DFT results

InGaPAs (Pmm2, #25), (010) surface, thickness t = 10.2 Å
functional: optPBE-vdW
electron affinity χ: 4.27 eV

BaScAuS₃ (P2₁/m, #11), neutral gold vacancy (V(Au)), 48-atom host supercell
functional: N12
calculated largest energy gap near the Fermi level: 0.425 eV
calculated E_LUMO − E_HOMO: 0.000 eV

Zr₃NbC₄ (Cmmm, #65), hafnium atom occupying a zirconium lattice site (Hf(Zr)) (site 1 of 2), 1/12 substitution
functional: BEEF-vdW
density of electronic states g(E) within roughly 0.4 eV on either side of the Fermi level: 0.256 states/eV per atom

tetragonal Pt₂Si, cadmium atom occupying a silicon lattice site (Cd(Si)), 1/8 substitution
functional: r²SCAN+rVV10
remark: doubtful: the cell's symmetry or starting geometry may have kept it from a lower structure
substitution energy E_sub: 2.34 eV